DFT results

Within DFT (r2SCAN), a sheet of CaSnO2 is found to have a calculated Eg of 2.23 eV.

Within DFT-PBEsol, ScIn3Ga2N6 [Cm] is found to have a calculated minimum direct energy gap of 0.809 eV.

SnCd3Br8 [P-6m2] was studied in GLLB-SC, where its calculated Eg equals 2.69 eV.

Within PBE+D3, ordered Mg0.5Zn0.5O [P3m1] is found to have a cell volume per atom of 12.2 Å^3/atom.